Calculated properties

| Formula | Space group | System | Theory | Remark | Bond length d of the most stretched Si–Si pair at a tensile strain of 27.5% [Å] | Bond length d of the most stretched Si–Si pair at a tensile strain of 30% [Å] | Bond length d of the most stretched Si–Si pair at a tensile strain of 32.5% [Å] |
|---|---|---|---|---|---|---|---|
| cubic nickel disilicide | Fm-3m, no. 225 | CaF2 prototype, tensile axis ∥ [111], all other σij = 0 | r2SCAN | past the first instability in r2SCAN | 3.391 | 3.430 | 3.455 |